Simulation summary

[PBEsol] Hf₂NiCu₃AlGa in P3m1, 2.5 GPa: density of states within about 0.4 eV of the Fermi level = 0.427 states/eV per atom
[PBEsol] ZnFeCr3AlSe8 in R3m (remark: not the ground state): density of states within about 0.4 eV of the Fermi level = 0.368 states/eV per atom, spin polarisation near the Fermi level = -33.32 %, largest spin moment on one atom = 3.108 μB
[SOGGA11] Hf₄Nb₃C₆ in R3̄m, keeping the Al₄Nb₃C₆ lattice: density of states within about 0.4 eV of the Fermi level = 0.430 states/eV per atom
[PBEsol] Au₈Sn₃ in C2/m: density of states within about 0.4 eV of the Fermi level = 0.329 states/eV per atom
[PBEsol] Co₃Ni₃Cu₂ in Pmn2₁, shear strain of +2.25% between the [010] and [100] directions: density of states within about 0.4 eV of the Fermi level = 1.148 states/eV per atom, spin polarisation near the Fermi level = -65.29 %, largest spin moment on one atom = 1.646 μB, energy relative to the unstrained cell = 1.285 meV/atom, shear stress = 1.722 GPa
[r²SCAN] Mo₂Re₂S₃Te₅ in P3m1, 1 GPa: density of states within about 0.4 eV of the Fermi level = 0.363 states/eV per atom, spin polarisation near the Fermi level = 22.61 %, largest spin moment on one atom = 0.716 μB
[LDA] CaRhAs in P213, at 2 GPa: density of states within about 0.4 eV of the Fermi level = 0.336 states/eV per atom
[LDA] Al₆Se₃S₂ in R3̄m: density of states within about 0.4 eV of the Fermi level = 0.262 states/eV per atom